DFT results

YSc3Ru6Ni2 (R3m) by MACE-MPA-0 (machine-learned potential) → compression modulus 164 GPa